Calculated properties

According to DFT-r2SCAN, an extra Ta atom in hydrogenated amorphous silicon nitride (SiN:H) with 20% H (charge 0, mean over cells' lowest sites) (remark: this method missed its lab check; the glass is a bond-switching model) has a separation of the tantalum atom from its closest neighbor of 1.78 Å.